Computed values

We ran PBEsol on Cd substituting for Mg in MgZr2N3 in Pnma (1 in 8) and found that its substitution energy E_sub is 3.29 eV.
When a RuRh₃(101̄0) slab in P6₃/mmc (9.3 Å thin film) is calculated with HISS, the calculated band gap Eg is 0.00 eV.
When Y₄PtSe₂S in P2/m is calculated with N12, the average DOS within approximately ±0.4 eV of the Fermi level is 0.554 states/eV per atom.
When N_O (next to 2 W) in WTiO₄ in Pmc2₁ (substitution level 1/16) is calculated with HSE06, the substitution energy E_sub is 0.95 eV.
When Ni_Nb in A15 Nb₃Ge (substitution level 1/24) is calculated with WC, the average DOS within approximately ±0.4 eV of the Fermi level is 0.939 states/eV per atom.
When neutral Nbᵢ in NbWV₂S₈ in Pmm2 (24-atom cell, chemical potentials of the pure elements) is calculated with OFR2 (remark: doubtful: it includes the strain energy of another functional's geometry), the defect formation energy is -1.78 eV.
We ran PBEsol on MgNi₅P₂ in Immm and found that its average DOS within approximately ±0.4 eV of the Fermi level is 0.557 states/eV per atom.
We ran r2SCAN on the (11-20) surface of Ca2Cu2PAs in P-6m2 (4.1 Å film) and found that its nearest-neighbor distance averaged over all atoms is 2.436 Å, its z_max − z_min of the slab's atomic positions is 2.177 Å and its shortest interatomic distance is 2.217 Å.
We ran PBEsol on the (010) surface of Rh5Si3 in Pbam (15.2 Å film) and found that its average DOS within approximately ±0.2 eV of the Fermi level is 0.586 states/eV per atom.
We ran MEAM (force field) on a Pt₂Ni(100) slab in I4/mmm (6.8 Å thin film) and found that its surface formation energy is 2.11 J m⁻².
When Ca3Pd4Bi2 in C2/m is calculated with PET-OMat-S (machine-learned potential), the G_VRH is 18.45 GPa, the modulus of elasticity (Hill average) is 49.57 GPa, the isotropic Poisson ratio (VRH) is 0.343, the polycrystalline longitudinal elastic wave velocity vl is 3.247 km/s, the S-wave velocity of the polycrystalline material is 1.586 km/s and the Debye temperature derived from elastic moduli is 183.3 K.
We ran PBEsol+D3(BJ)-ATM on Sb₂S₂Te in R3m and found that its elastic stiffness coefficient c13 is 34.81 GPa, its elastic stiffness coefficient c33 is 65.93 GPa, its elastic stiffness coefficient c44 is 39.80 GPa and its isotropic Poisson ratio (VRH) is 0.248.
When a neutral H interstitial in RbNaPtF6 in P312 (27-atom cell) is calculated with LDA, the total spin moment ms of the cell is 1 Bohr magnetons and the largest atomic spin magnetic moment is 0.636 Bohr magnetons.
When a sodium-on-cobalt substitution in delafossite PtCoO₂ (sublattice concentration 1/7) is calculated with PBEsol+DMFT, the max. long-lived d moment (PM state) is 0.006 Bohr magnetons and the max. instantaneous d moment is 1.069 Bohr magnetons.
When Ge_Ga (site 1 of 2) in MgScGa₆ in P4/mmm (substitution level 1/24) is calculated with r2SCAN (remark: doubtful), the substitution energy E_sub is 0.24 eV.
When a TiTaNi₂Si₂(010) slab in Amm2 (3.9 Å thin film) is calculated with MVS, the average DOS within approximately ±0.2 eV of the Fermi level is 0.954 states/eV per atom.
When a sheet of TiMoSe4 in C2/m (1 layer) is calculated with MS1, the work function Φ is 5.73 eV.
When neutral V_Cl in TiClI₂ in Ama2 (supercell size: 32 atoms) is calculated with r2SCAN+D3(BJ), the mean outward NN displacement Δr around the defect is 0.452 Å and the maximum host-atom displacement is 0.473 Å.
We ran PBEsol on a (010)-oriented slab of RbCo₃O₆ (approximately 13 Å thick, indexed in the ordered unit cell, with Ir on the outermost Co sites) (remark: doubtful) and found that its magnetization M is 0.20 μB/atom.
We ran HISS on Ta₂Pt₂Se₅Te₃ in P3m1 and found that its average DOS within approximately ±0.4 eV of the Fermi level is 0.306 states/eV per atom.
We ran PBEsol on a neutral N vacancy in Ba2IrAgN in P4/mmm (30-atom cell) and found that its average DOS within approximately ±0.4 eV of the Fermi level is 0.456 states/eV per atom.
When Y4Hf2As5P in Cm is calculated with r2SCAN, the E_f is -1.62 eV/atom.
We ran PBEsol on Cd6Sn2S4TeSe3 in Fmm2 and found that its average DOS within approximately ±0.4 eV of the Fermi level is 0.143 states/eV per atom and its enthalpy of mixing ΔH_mix from the Pmm2 end members Cd₃SnS₂Se₂ and Cd₃SnS₂Te₂ is 2.078 meV per atom.
When a Co₂Pd(101̄0) slab in P6̄2m (11.7 Å thin film) is calculated with HSE06, the work function Φ is 4.33 eV.
When Mg₃GaSn₄ in Pmmm is calculated with PBEsol (remark: doubtful), the average DOS within approximately ±0.4 eV of the Fermi level is 0.400 states/eV per atom.
When SrAl3Si in I4mm is calculated with r2SCAN, the average DOS within approximately ±0.4 eV of the Fermi level is 0.372 states/eV per atom.
When a HfZrCTe(112̄0) slab in P3̄m1 (3.5 Å thin film) is calculated with rev-vdW-DF2, the calculated band gap Eg is 0.00 eV.
When LaAuS₂ in C2/m is calculated with PBEsol, the E_f is -1.32 eV/atom.
We ran optPBE-vdW on a Sc₂NbSi₂(100) slab in P4/mbm (13.7 Å thin film) and found that its average DOS within approximately ±0.2 eV of the Fermi level is 1.058 states/eV per atom.
We ran PBEsol on Cu₄ZrS₄ in I4̄2m and found that its directionally averaged hole effective mass (harmonic mean) is 1.577 mₑ, its G_VRH is 36.77 GPa, its modulus of elasticity (Hill average) is 96.73 GPa, its elastic stiffness coefficient c11 is 140.4 GPa and its elastic stiffness coefficient c12 is 56.09 GPa.
When AlSe in Cm is calculated with HSE06+D3(BJ), the calculated band gap Eg is 1.88 eV.
When neutral Cᵢ in Nb₂MoSi₂ in P4/mbm (supercell size: 30 atoms) is calculated with HSE06, the average DOS within approximately ±0.4 eV of the Fermi level is 0.514 states/eV per atom.